Ta4Ga2N in No. 55, (100) surface, 3.6 Å film
functional: DFT-r2SCAN
mean distance to the nearest neighbour: 2.196 Å
distance between the film's outermost nuclei: 2.382 Å
shortest distance between two atoms: 2.054 Å

Ta6V7 in No. 166, (10-11) surface, 12.8 Å film
functional: DFT-r2SCAN
mean distance to the nearest neighbour: 2.592 Å
distance between the film's outermost nuclei: 12.06 Å
shortest distance between two atoms: 2.247 Å

TbB6 in No. 221, (111) surface, 9.4 Å film
functional: DFT-PBEsol
mean distance to the nearest neighbour: 1.796 Å
distance between the film's outermost nuclei: 7.772 Å
shortest distance between two atoms: 1.607 Å

MgIrRhAl in No. 216, (110) surface, 10.7 Å film
functional: DFT-r2SCAN
mean distance to the nearest neighbour: 2.575 Å
distance between the film's outermost nuclei: 9.051 Å
shortest distance between two atoms: 2.542 Å

In3Te in P4/mmm, (110) surface, 13.9 Å film
functional: DFT-r2SCAN
mean distance to the nearest neighbour: 3.252 Å
distance between the film's outermost nuclei: 11.53 Å
shortest distance between two atoms: 3.198 Å

Sr2Pt4Si3 in No. 119, (100) surface, 6.2 Å film
functional: DFT-r2SCAN
mean distance to the nearest neighbour: 2.567 Å
distance between the film's outermost nuclei: 4.548 Å
shortest distance between two atoms: 2.347 Å

AgSn2Bi in No. 11, (001) surface, 11.1 Å film
functional: DFT-PBEsol
mean distance to the nearest neighbour: 2.939 Å
distance between the film's outermost nuclei: 9.161 Å
shortest distance between two atoms: 2.884 Å

Co3Ga2Ge2 in No. 71, (100) surface, 5.8 Å film
functional: DFT-r2SCAN
mean distance to the nearest neighbour: 2.359 Å
distance between the film's outermost nuclei: 4.432 Å
shortest distance between two atoms: 2.271 Å

Ti2NbPd8 in No. 12, (001) surface, 12.0 Å film
functional: DFT-r2SCAN
mean distance to the nearest neighbour: 2.615 Å
distance between the film's outermost nuclei: 11.21 Å
shortest distance between two atoms: 2.480 Å

TiSn3S8 in P2/m, sheet, 2 layers
functional: HSE06+D3
mean distance to the nearest neighbour: 2.502 Å
height between the outermost atoms: 9.056 Å
mean spacing of the layers: 6.088 Å

W2RuIr4Cu in No. 156, (11-20) surface, 5.5 Å film
functional: DFT-r2SCAN
mean distance to the nearest neighbour: 2.542 Å
distance between the film's outermost nuclei: 3.964 Å
shortest distance between two atoms: 2.498 Å

ScBiS2, (010)-cut slab, about 7 Å thick ({11-20} on the underlying hexagonal axes), with La for the outermost Sc
functional: DFT-PBEsol
mean distance to the nearest neighbour: 2.603 Å
height between the outermost atoms: 5.980 Å
distance from a replaced site to the nearest atom of the rest of the film: 2.683 Å

Nb2RhCo2 in P4/mbm, (100) surface, 6.7 Å film
functional: DFT-r2SCAN
mean distance to the nearest neighbour: 2.457 Å
distance between the film's outermost nuclei: 5.273 Å
shortest distance between two atoms: 2.379 Å

Tl2HgSiSe4 in No. 121, (100) surface, 11.9 Å film
functional: DFT-r2SCAN
mean distance to the nearest neighbour: 2.571 Å
distance between the film's outermost nuclei: 10.50 Å
shortest distance between two atoms: 2.279 Å

Ca2MgO3 in No. 71, (001) surface, 9.8 Å film
functional: DFT-HSE06
mean distance to the nearest neighbour: 2.193 Å
distance between the film's outermost nuclei: 7.959 Å
shortest distance between two atoms: 2.072 Å

Fe2PtNi4 in No. 8, (010) surface, 6.4 Å film
functional: DFT-r2SCAN
mean distance to the nearest neighbour: 2.409 Å
distance between the film's outermost nuclei: 5.239 Å
shortest distance between two atoms: 2.326 Å

Ti4VGe3 in I4/mcm, (101) surface, 6.6 Å film
functional: DFT-r2SCAN
mean distance to the nearest neighbour: 2.560 Å
distance between the film's outermost nuclei: 5.580 Å
shortest distance between two atoms: 2.423 Å

Mg3RhCu2, (110)-cut slab, about 9 Å thick, with In for the outermost Mg
functional: DFT-PBEsol
mean distance to the nearest neighbour: 2.663 Å
height between the outermost atoms: 7.052 Å
distance from a replaced site to the nearest atom of the rest of the film: 2.674 Å

La3AuZn2, (110) film, about 8 Å thick, with Hg for the outermost Au
functional: DFT-PBEsol
mean distance to the nearest neighbour: 3.137 Å
height between the outermost atoms: 5.502 Å
distance from a replaced site to the nearest atom of the rest of the film: 3.245 Å

SrBiF5 in C2/c, (010) surface, 8.0 Å film
functional: DFT-HSE06
mean distance to the nearest neighbour: 2.348 Å
distance between the film's outermost nuclei: 5.983 Å
shortest distance between two atoms: 2.297 Å

Y5SiSe4 in No. 87, (100) surface, 4.5 Å film
functional: DFT-r2SCAN
mean distance to the nearest neighbour: 2.762 Å
distance between the film's outermost nuclei: 4.145 Å
shortest distance between two atoms: 2.699 Å

ZrTiN2 in No. 164, (10-10) surface, 6.3 Å film
functional: DFT-r2SCAN
mean distance to the nearest neighbour: 2.039 Å
distance between the film's outermost nuclei: 5.338 Å
shortest distance between two atoms: 1.909 Å

L21 DyAu2In, (110) surface, 4.9 Å film
functional: DFT-PBEsol
mean distance to the nearest neighbour: 2.901 Å
distance between the film's outermost nuclei: 2.469 Å
shortest distance between two atoms: 2.897 Å

NbPtPd4 in No. 65, (100) surface, 3.9 Å film
functional: DFT-r2SCAN
mean distance to the nearest neighbour: 2.589 Å
distance between the film's outermost nuclei: 2.380 Å
shortest distance between two atoms: 2.514 Å